Q: What does RPBE on rescaled r2SCAN geometries give for the In-Pd pair (In on Cu's site and Pd on Cu's site) in copper (Fm-3m, No. 225) (108-site cell, d_pair = 2.63 Å, site-to-site distance 2.53 Å, 4 host neighbors in common) (remark: the same calculation in r2SCAN missed its lab check on indium's pairs in Cu and Ag)?
A: The binding energy (positive if they attract) is 0.101 eV.